DFT results

tetragonal CuAl2 (I4/mcm, #140), C16-type, [110] tensile loading, transverse and shear stresses relaxed / r²SCAN (remark: not checked against measurements; approximate; only a few wavevectors were tested) / true stress at the first instability (an elastic one): 6.22 GPa / engineering tensile strain at the first instability: 4.7 %
cubic NiAl (Pm-3m, #221), (110)[001] shear superimposed on a constant hydrostatic tensile stress of 2 GPa, other stress components relaxed, stress and strain relative to the hydrostatic state / r²SCAN (remark: not checked against measurements; approximate; only a few wavevectors were tested) / true stress at the first instability (by a soft phonon): 17.1 GPa / engineering shear strain at the first instability: 18.8 %
Ru (Fm-3m), in tension along [110], other stresses relaxed / r²SCAN (remark: not checked against measurements; approximate; only a few wavevectors were tested) / true stress at the first instability (by a soft phonon): 20.3 GPa / engineering tensile strain at the first instability: 4.8 %
PtAl2 (Fm-3m), fluorite-type structure, under a constant hydrostatic pressure of 8 GPa, in shear on (001) along [110], other stresses relaxed, stress and strain counted from the hydrostatic state / r²SCAN (remark: not checked against measurements; approximate; only a few wavevectors were tested) / true stress at the first instability (by a soft phonon): 4.20 GPa / engineering shear strain at the first instability: 8.7 %
cubic RuSi (Pm-3m, #221), uniaxial tension along [111] superimposed on a constant hydrostatic tensile stress of 2 GPa, other stress components relaxed, stress and strain relative to the hydrostatic state / r²SCAN (remark: not checked against measurements; approximate; only a few wavevectors were tested) / true stress at the first instability (by a soft phonon): 13.0 GPa / engineering tensile strain at the first instability: 7.3 %
cubic Pt (Fm-3m, #225), fully relaxed (110)[1-10] shear deformation / r²SCAN (remark: not checked against measurements; a lower, probably false magnetic state was set aside; approximate; only a few wavevectors were tested) / true stress at the first instability (an elastic one): 1.89 GPa / engineering shear strain at the first instability: 5.1 %
NiSi (Pnma), MnP-type structure, axes b < a < c, in uniaxial strain normal to (010), lateral lattice held / r²SCAN (remark: not checked against measurements; approximate; only a few wavevectors were tested) / true stress at the first instability (by a soft phonon): 27.3 GPa / engineering tensile strain at the first instability: 14.7 %